Calculated properties

A Ga atom (bonded to 4 O; 3.24 Å from the defect) at interstitial H (charge -1; as H on metal; nearest metals Ga at 1.7 Å, Zn at 1.8 Å, Zn at 2.6 Å, In at 3.0 Å and Ga at 3.1 Å) in amorphous InGaZnO4 (cooled at 270 K/ps) was studied in HSE06 on r²SCAN geometries (remark: such values missed their lab check; a learned potential made the glass; usually not the lowest form at this charge), where its quadrupole coupling C_Q of ⁷¹Ga equals 26.3 MHz.
Within LAK on r²SCAN geometries, a Ga atom (bonded to 4 O; 2.64 Å from the defect) at interstitial H (charge -1; as H on metal; nearest metals Zn at 1.8 Å, In at 1.8 Å, Ga at 2.6 Å, Zn at 2.9 Å and Zn at 3.0 Å) in amorphous In-Ga-Zn-O (In:Ga:Zn = 1:3:2) (remark: such values missed their lab check; a learned potential made the glass; usually not the lowest form at this charge) is found to have a quadrupole coupling C_Q of ⁷¹Ga of -15.9 MHz.
A Ga atom (bonded to 4 O; to 5 O without the defect; 1.97 Å from the defect) at an O vacancy (charge +2; the missing O was bonded to 1 In and 2 Ga; nearest metals Ga at 2.0 Å, In at 2.4 Å, Ga at 2.5 Å, Ga at 3.4 Å and Ga at 3.7 Å) in amorphous InGaO_x (In/Ga = 1/5) was studied in HSE06 on r²SCAN geometries (remark: such values missed their lab check; a learned potential made the glass; the structure isn't a minimum in HSE06; includes a lasting rearrangement of the glass), where its quadrupole coupling C_Q of ⁷¹Ga equals 40.6 MHz.
A Ga atom (bonded to 4 O; 3.07 Å from the defect) at interstitial H (charge -1; as H on metal; nearest metals Ga at 1.5 Å, Ga at 3.0 Å, Ga at 3.1 Å, Ga at 3.1 Å and Ga at 3.2 Å) in Ga₂O₃ in the amorphous state was studied in r²SCAN (remark: such values missed their lab check; a learned potential made the glass; usually not the lowest form at this charge), where its quadrupole coupling C_Q of ⁷¹Ga equals 12.2 MHz and its field-gradient asymmetry η equals 0.37.
A Ga atom (bonded to 5 O; 2.95 Å from the defect) at interstitial H (charge +1; as a hydroxyl; nearest metals In at 2.7 Å, In at 2.7 Å, In at 2.9 Å, Ga at 2.9 Å and In at 3.0 Å) in amorphous In-Ga oxide (In:Ga = 1:1) was studied in HSE06 on r²SCAN geometries (remark: such values missed their lab check; a learned potential made the glass), where its quadrupole coupling C_Q of ⁷¹Ga equals 19.8 MHz.
A Ga atom (bonded to 4 O; 3.51 Å from the defect) at interstitial H (charge +1; as a hydroxyl; nearest metals Ga at 2.4 Å, In at 2.5 Å, Ga at 2.6 Å, In at 2.7 Å and Ga at 2.8 Å) in amorphous InGaO_x (In/Ga = 1/2) was studied in HSE06 on r²SCAN geometries (remark: such values missed their lab check; a learned potential made the glass), where its quadrupole coupling C_Q of ⁷¹Ga equals -21.5 MHz.
Within LAK on r²SCAN geometries, a Ga atom (bonded to 5 O at 1.88 to 2.04 Å) in amorphous In-Ga-Zn-O (In:Ga:Zn = 1:2:1) (pristine, quenched model 2) (remark: such values missed their lab check; a learned potential made the glass) is found to have a quadrupole coupling C_Q of ⁷¹Ga of 7.7 MHz.
A Ga atom (bonded to 4 O; to 5 O without the defect; 3.24 Å from the defect) at interstitial H (charge -1; as H on metal; nearest metals Ga at 1.6 Å, Ga at 2.1 Å, Ga at 2.9 Å, Zn at 3.1 Å and Zn at 3.2 Å) in amorphous Ga-Zn oxide (Ga:Zn = 2:1) was studied in r²SCAN (remark: such values missed their lab check; a learned potential made the glass; usually not the lowest form at this charge; includes a lasting rearrangement of the glass), where its quadrupole coupling C_Q of ⁷¹Ga equals -24.9 MHz and its field-gradient asymmetry η equals 0.59.
Within HSE06 on r²SCAN geometries, a Ga atom (bonded to 4 O; 3.63 Å from the defect) at an O vacancy (charge +2; the missing O was bonded to 3 In; nearest metals In at 2.2 Å, In at 2.9 Å, In at 3.0 Å, Zn at 3.1 Å and Ga at 3.6 Å) in amorphous In-Ga-Zn-O (In:Ga:Zn = 2:1:2) (remark: such values missed their lab check; a learned potential made the glass) is found to have a quadrupole coupling C_Q of ⁷¹Ga of 17.1 MHz.
A Ga atom (with a share of the trapped electrons; neighbours O at 1.87, 1.90 and 1.98 Å; nearest metal In at 2.75 Å; 1.54 Å from the defect) at an O vacancy (charge 0; the missing O was bonded to 1 In, 1 Ga and 1 Zn; nearest metals Ga at 1.5 Å, In at 1.7 Å, Zn at 2.0 Å, Ga at 3.1 Å and Zn at 3.5 Å) in amorphous In-Ga-Zn-O (In:Ga:Zn = 2:1:1) was studied in LAK on r²SCAN geometries (remark: such values missed their lab check; a learned potential made the glass), where its quadrupole coupling C_Q of ⁷¹Ga equals 20.0 MHz and its field-gradient asymmetry η equals 0.62.
A Ga atom (bonded to 4 O; 3.17 Å from the defect) at interstitial H (charge +1; as a hydroxyl; nearest metals Ga at 2.5 Å, In at 2.7 Å, Ga at 2.9 Å, Ga at 3.2 Å and In at 3.2 Å) in amorphous InGaO_x (In/Ga = 3/1) was studied in r²SCAN (remark: such values missed their lab check; a learned potential made the glass), where its quadrupole coupling C_Q of ⁷¹Ga equals -18.6 MHz and its field-gradient asymmetry η equals 0.27.
Within HSE06 on r²SCAN geometries, a Ga atom (bonded to 5 O; 3.58 Å from the defect) at interstitial H (charge -1; as a hydroxyl; nearest metals Ga at 2.4 Å, In at 2.6 Å, In at 2.7 Å, In at 3.2 Å and In at 3.2 Å) in amorphous In-Ga-Zn-O (In:Ga:Zn = 2:2:1) (remark: such values missed their lab check; a learned potential made the glass; metals trap two of the electrons, and in HSE06 such forms are almost never as stable as charge +1; includes a lasting rearrangement of the glass) is found to have a quadrupole coupling C_Q of ⁷¹Ga of 8.4 MHz.